First-principles data

| formula | system | method | remark | result |
|---|---|---|---|---|
| amorphous TiO2 with 4.1 OH per nm² | reaction O-H* + Ru(EtCp)2 → O-Ru(EtCp)* + EtCpH (Ru(EtCp)2 = bis(ethylcyclopentadienyl)ruthenium) at a full inhibitor layer of aniline (bound by aniline + OH* → C6H6N* + H2O; 2.7 per nm²), less one molecule per cell,, 1.46 nm² cell, gas at 10 Pa | transition-state theory on HSE06-D3(BJ)//r2SCAN+rVV10 | not checked against measurements; an unconfirmed saddle; one patch of a glass that a learned potential made; with estimated vibrations | Arrhenius activation energy at 250 °C, relative to the adsorbed state 2.21 eV; log10[k(250 °C)/s⁻¹] for the adsorbed precursor state reacting -7.2; log10 of the backward rate constant (s⁻¹) at 250 °C 1.5; log10 of the reaction probability at 250 °C -14.2 |
| bare α-Al2O3(0001) | reaction Al* + CH3COOH(g) → Al(CH3COO)* + H* (on O) at a top Al atom (originally bonded to 3 O), 1.37 nm² cell | ωB97M-V//r2SCAN+rVV10 | not checked against measurements | ligand uptake energy (negative = exothermic) -2.30 eV |